DFT results

- LiPb3 in Pm-3m: DFT (r2SCAN) mean atomic volume 27.9 Å³ per atom
- SrCuSn2 in Cmcm: DFT (r2SCAN) heat of formation -0.47 eV/atom